compound	system	theory	remark	result
SiGe (F-43m) with V on 6.25% of the Si sites (1.5×10²¹ cm⁻³)	ordered alloy, periodic array of neutral dopants, at the undoped r2SCAN lattice, no spin-orbit coupling	r2SCAN meta-GGA	the same calculation in HSE06 missed its lab check	optical effective mass of the undoped host at the same hole concentration in the rigid-band approximation 0.347 m_e; bare plasma energy for the same number of holes in the rigid bands of the undoped host 2.41 eV
α-Ga2O3 (R-3c) with Ce on 3.12% of the Ga sites (1.3×10²¹ cm⁻³)	periodic array of neutral dopants, at the undoped r2SCAN lattice, no spin-orbit coupling	LAK on r²SCAN geometries	the same calculation in HSE06 missed its lab check; dopant states pin the Fermi level, so the carrier count is an estimate	m*e,opt of the undoped host in the RBA at matched carrier density 0.291 m_e; unscreened plasma frequency ħω_p (rigid-band model of the undoped host, same electron density) 0.656 eV
bulk AlSb (F-43m) in which Te substitutes for 6.25% of the Sb (N_Te = 1.1×10²¹ cm⁻³)	non-SOC calculation, ordered array of charge-neutral dopants, undoped r2SCAN+rVV10 cell parameters	TASK on r²SCAN geometries	the same calculation in HSE06 missed its lab check; the sampled k-points may miss some valleys	electron optical effective mass (undoped host, same electron concentration, jellium background) 0.420 m_e; bare plasma energy of the jellium-doped host at the same electron density 1.88 eV
antimony-doped Si3Ge (P-4m2) containing 3.8×10²⁰ cm⁻³ of substitutional Sb_Si (1.04% of that sublattice)	long-range-ordered alloy, q = 0 dopant with periodic images, nearest neighbors 2 Si and 2 Ge, r2SCAN lattice of the undoped host, site point group mm2, no SOC	TASK on r²SCAN geometries	the same calculation in HSE06 missed its lab check; another form is close in energy, and other methods may prefer it	m*e,opt of the undoped host in the RBA at matched carrier density 0.433 m_e; unscreened plasma frequency ħω_p (rigid-band model of the undoped host, same electron density) 1.10 eV
2H-MoSe2 (P63/mmc) with V on 4.17% of the Mo sites (6.7×10²⁰ cm⁻³)	bulk layered crystal, periodic array of neutral dopants, at the undoped r2SCAN+rVV10 lattice, no spin-orbit coupling	LAK on r²SCAN+rVV10 geometries	the same calculation in HSE06 missed its lab check; the sampled k-points may miss some valleys	hole optical mass in the jellium-doped pure host at equal carrier density 0.993 m_e; unscreened ħω_p (undoped host, same hole concentration in jellium) 0.967 eV
GaP (F-43m) with Si on 1.56% of the Ga sites (3.9×10²⁰ cm⁻³)	periodic array of neutral dopants, at the undoped r2SCAN lattice, no spin-orbit coupling	r2SCAN meta-GGA	the same calculation in HSE06 missed its lab check; the sampled k-points may miss some valleys	electron optical effective mass (undoped host, same electron concentration, jellium background) 0.396 m_e; bare plasma energy of the jellium-doped host at the same electron density 1.16 eV
BAs (F-43m) with Ge on 3.12% of the B sites (1.1×10²¹ cm⁻³)	periodic array of neutral dopants, at the undoped r2SCAN lattice, no spin-orbit coupling	LAK on r²SCAN geometries	the same calculation in HSE06 missed its lab check	m*e,opt of the undoped host in the RBA at matched carrier density 0.376 m_e; unscreened plasma frequency ħω_p (rigid-band model of the undoped host, same electron density) 2.04 eV
α-Ga2O3:H (R-3c) with H_O on 2.08% of O sites, 1.3×10²¹ cm⁻³	periodic neutral impurities, r2SCAN lattice of the undoped host, spin-orbit coupling neglected	LAK on r²SCAN geometries	the same calculation in HSE06 missed its lab check	m*e,opt of the undoped host in the RBA at matched carrier density 0.438 m_e; unscreened plasma frequency ħω_p (rigid-band model of the undoped host, same electron density) 2.02 eV
Zn-doped AlP (F-43m, 7.6×10²⁰ cm⁻³, 3.12% of Al sites substituted)	periodic neutral impurities, r2SCAN lattice of the undoped host, spin-orbit coupling neglected	LAK on r²SCAN geometries	the same calculation in HSE06 missed its lab check	optical effective mass of the undoped host at the same hole concentration in the rigid-band approximation 0.671 m_e; bare plasma energy for the same number of holes in the rigid bands of the undoped host 1.25 eV
S-site-doped 2H-WS2 (P63/mmc) with an atomic ratio Sb/(S + Sb) of 2.08% (7.7×10²⁰ cm⁻³)	neutral dopants periodically arranged in the layered bulk, cell fixed to the undoped r2SCAN+rVV10 one, spin-orbit interaction omitted	HSE06 on r²SCAN+rVV10 geometries	this method missed its lab check	optical effective mass of the undoped host at the same hole concentration in the rigid-band approximation 0.740 m_e; bare plasma energy for the same number of holes in the rigid bands of the undoped host 1.19 eV